First-principles data

crystal  case  method  remark  ground-state Bader charge of N [e]
NH2/NH-terminated β-Si3N4(0001) with 6.0 NH2 nm⁻² and 6.0 NH nm⁻²  N atom (in F4H2MoN; bonded to 2 H and Mo) of the adsorbed product of the step N-MoF5* + NH3 → N-MoF4(NH2)* + HF (earlier: MoF6 binds at N-H and loses F as HF), coverage = 0.67/nm2  r²SCAN on r²SCAN+rVV10 geometries  the product may have lower forms  -1.23